compound	symmetry	case	theory	remark	result
rhombohedral sodium niobium oxide	R3c, #161	N_O center, 8.33% N doping	DFT (PBE)	-	total magnetization of the cell 1 μ_B; largest single-site spin moment (m_max) 0.468 μ_B
orthorhombic chromium orthovanadate	-	Mo_V center, 16.7% Mo doping	DFT (PBE)	doubtful: the moment doesn't fit the electron count, so bands are partly filled on this k-mesh	total magnetization of the cell 18.78 μ_B; largest single-site spin moment (m_max) 2.390 μ_B
VInC2	P3m1, #156	Li_i⁰ center, periodic cell with 36 atoms	DFT (PBEsol)	doubtful: the moment doesn't fit the electron count, so bands are partly filled on this k-mesh	total magnetization of the cell 0.554 μ_B; largest single-site spin moment (m_max) 0.068 μ_B
Li3SrGaTe4	P-43m	neutral Ga-on-Te antisite, 36-atom cell	DFT (PBEsol)	doubtful	total magnetization of the cell 0.018 μ_B; largest single-site spin moment (m_max) 0.001 μ_B
In5PAs4	R3m, #160	Ge_As center (site 1 of 4), 6.25% Ge doping	DFT-LDA	doubtful	total magnetization of the cell 0.251 μ_B; largest single-site spin moment (m_max) 0.069 μ_B
NiPd	R-3m, #166	In_Pd center, 25% In doping	DFT (PBEsol)	doubtful	total magnetization of the cell 2.096 μ_B
GaInO3 II	-	v_Ga⁰ center, periodic cell with 30 atoms	DFT (PBEsol)	-	total magnetization of the cell 2.999 μ_B; largest single-site spin moment (m_max) 0.424 μ_B
cubic strontium fluoride	Fm-3m, #225	F_i⁰ center, periodic cell with 24 atoms	DFT (PBEsol)	-	total magnetization of the cell 1 μ_B; largest single-site spin moment (m_max) 0.330 μ_B
Pb6SeTe5	P-3m1, #164	Sb_Pb center (site 3 of 3), sublattice concentration 1/18	r2SCAN meta-GGA	doubtful: the moment doesn't fit the electron count, so bands are partly filled on this k-mesh	total magnetization of the cell 0.590 μ_B; largest single-site spin moment (m_max) 0.087 μ_B
Mo2SSe3	P-3m1	neutral S-on-Mo antisite (next to 3 S and 3 Se), 36-atom cell	DFT-LDA	-	total magnetization of the cell 0.000 μ_B; largest single-site spin moment (m_max) 0.000 μ_B
SnGe3Si2N8	Pm, #6	v_N⁰ center (site 1 of 8), periodic cell with 28 atoms	BLYP+D3	doubtful	total magnetization of the cell 0.197 μ_B; largest single-site spin moment (m_max) 0.044 μ_B
thallium(I) hexafluorophosphate	R-3m, #166	Pb_Tl center, sublattice concentration 1/4	revPBE	-	total magnetization of the cell 0.999 μ_B; largest single-site spin moment (m_max) 0.281 μ_B